Calculated properties

| compound | space group | system | functional | remark | result |
|---|---|---|---|---|---|
| BaGaGe5 | Cm, #8 | - | r2SCAN | - | volume 25.1 Å³/atom |
| Ca3Mg | Pm-3m, #221 | - | r2SCAN | - | volume 36.8 Å³/atom |
| SrZn2P2 | P-3m1, #164 | - | r²SCAN+rVV10 | - | net magnetic moment 0.00 μB/atom |
| LiBH4 | F-43m | - | r2SCAN | - | net magnetic moment 0.00 μB/atom |
| AgCuMnO4 | P2/m, #10 | - | r²SCAN+U | the magnetic order is undecided | largest atomic moment 2.63 μB; magnetisation 0.00 T; size of the spin polarisation at Fermi level 0.0 %; lead of parallel spins over the best other order -1 meV per magnetic atom |
| ordered Ga0.5Al0.5Sb | P-4m2, #115 | - | HSEsol | - | net magnetic moment 0.00 μB/atom |
| MgSn2F6 | P2_1/c, #14 | metal: Mg | r2SCAN | - | reduction limit against Mg 2.15 V; capacity for Mg of the first step of reduction 285 mAh/g; oxidation limit against Mg 2.40 V; capacity for Mg of the first step of oxidation 64 mAh/g |
| VO(OH) | Cmc2_1, #36 | - | r²SCAN+U+rVV10 | - | largest atomic moment 1.51 μB; magnetisation 0.00 T; lead of parallel spins over the best other order -18 meV per magnetic atom |